First-principles data

4H-silicon carbide, point defect Cd$_{\mathrm{Si}}$, Si(h) site, total magnetization 3 μ_B (q = +1) and 2 μ_B (q = 0) by r2SCAN (remark: such energies were too low in their lab check) => vertical luminescence energy for conduction-band electron capture, initial defect charge +1 2.16 eV, vertical photoionization energy for hole emission from charge state +1 0.44 eV
baddeleyite-type hafnia, point defect Se$_{\mathrm{O}}$, oxygen site having 4 hafnium neighbours, mean distance 2.20 Å, excess of spin-up over spin-down worth 0 μB at charge +6 and 1 μB at charge +5, charge +6 relaxed to a metastable form by HISS (remark: it has rearranged away from the named sites; one charge is never the lowest (negative U); an unsure charge correction; such values missed their lab check) => vertical luminescence energy for conduction-band electron capture, initial defect charge +6 2.06 eV
gallium nitride, B$_{\mathrm{Ga}}$–V$_{\mathrm{Ga}}$ pair, M$_{tot}$ = 2 μ_B at q = -1, M$_{tot}$ = 1 μ_B at q = -2 by HSE06 (remark: such energies were too low in their lab check) => vertical luminescence energy for conduction-band electron capture, initial defect charge -1 0.76 eV, Franck-Condon photoionization energy for electron release from charge -2 1.91 eV, vertical photoluminescence energy for hole capture at charge -2 1.30 eV, vertical photoionization energy for hole emission from charge state -1 2.45 eV
rutile TiO2 (P42/mnm), Ag on Ti's site, net spin 1 μB at charge -2 and 0 μB at charge -3 by DD-r²SCAN (remark: depends on the cell's size; such values missed their lab check) => vertical luminescence energy for conduction-band electron capture, initial defect charge -2 0.81 eV, Franck-Condon photoionization energy for electron release from charge -3 2.36 eV
α-quartz silica, point defect F$_{\mathrm{O}}$, N↑ − N↓ equivalent to 1 μB at q = 0 and 0 μB at q = -1, higher-lying local minimum at q = -1 by HISS (remark: one charge is never the lowest (negative U); such values missed their lab check) => vertical luminescence energy for conduction-band electron capture, initial defect charge 0 0.35 eV, Franck-Condon photoionization energy for electron release from charge -1 3.76 eV, vertical photoluminescence energy for hole capture at charge -1 5.21 eV, vertical photoionization energy for hole emission from charge state 0 8.62 eV
m-zirconium dioxide, point defect Os$_{\mathrm{Zr}}$, M$_{tot}$ = 3 μ_B at q = +1, M$_{tot}$ = 2 μ_B at q = 0 by HSE06 (remark: the host also self-traps holes; such energies were too low in their lab check) => vertical photoluminescence energy for hole capture at charge 0 1.92 eV, vertical photoionization energy for hole emission from charge state +1 3.61 eV
α-aluminum oxide, point defect Os$_{\mathrm{Al}}$, M$_{tot}$ = 3 μ_B at q = +2, M$_{tot}$ = 2 μ_B at q = +1 by HSE06 (remark: such energies were too low in their lab check) => vertical luminescence energy for conduction-band electron capture, initial defect charge +2 4.80 eV, Franck-Condon photoionization energy for electron release from charge +1 6.90 eV, vertical photoluminescence energy for hole capture at charge +1 1.22 eV, vertical photoionization energy for hole emission from charge state +2 3.31 eV
beta-silicon nitride (P6$_3$/m), point defect Cd$_{\mathrm{Si}}$, M$_{tot}$ = 2 μ_B at q = 0, M$_{tot}$ = 1 μ_B at q = -1 by HISS (remark: the spin is unsure; such values missed their lab check) => vertical luminescence energy for conduction-band electron capture, initial defect charge 0 4.58 eV, Franck-Condon photoionization energy for electron release from charge -1 6.29 eV, vertical photoluminescence energy for hole capture at charge -1 0.34 eV, vertical photoionization energy for hole emission from charge state 0 2.04 eV
wurtzite AlN (P63mc), vacancy of Al, net spin 3 μB at charge 0 and 2 μB at charge -1 by HSE06 (remark: such energies were too low in their lab check) => vertical luminescence energy for conduction-band electron capture, initial defect charge 0 2.95 eV, Franck-Condon photoionization energy for electron release from charge -1 4.22 eV, vertical photoluminescence energy for hole capture at charge -1 1.37 eV, vertical photoionization energy for hole emission from charge state 0 2.64 eV
bixbyite indium(III) oxide (Ia$\bar{3}$), point defect Ga$_{\mathrm{In}}$, In site surrounded by 6 O atoms averaging 2.18 Å away, m$_{tot}$(q = +1) = 1 μB, m$_{tot}$(q = 0) = 0 μB by HSE06 (remark: such energies were too low in their lab check) => vertical luminescence energy for conduction-band electron capture, initial defect charge +1 1.17 eV
silicon, Al$_{\mathrm{Si}}$–Au$_{\mathrm{Si}}$ pair, M$_{tot}$ = 1 μ_B at q = +1, M$_{tot}$ = 2 μ_B at q = 0 by r2SCAN (remark: the spin is unsure; depends on the cell's size; such energies were too low in their lab check) => vertical luminescence energy for conduction-band electron capture, initial defect charge +1 0.68 eV, Franck-Condon photoionization energy for electron release from charge 0 0.73 eV, vertical photoionization energy for hole emission from charge state +1 0.09 eV
IGZO (P2/m), Sn$_{\mathrm{Ga}}$–V$_{\mathrm{O}}$ pair, ordered cation arrangement, at the O site with 2 Ga and 2 Zn nearest neighbours, mean distance 1.99 Å, net magnetization 0 μB in charge state +3 and 1 μB in charge state +2, metastable structure in charge state +3 by HSE06 (remark: one charge is never the lowest (negative U); the pair isn't bound at some charges; such energies were too low in their lab check) => vertical luminescence energy for conduction-band electron capture, initial defect charge +3 0.65 eV, vertical photoionization energy for hole emission from charge state +3 2.37 eV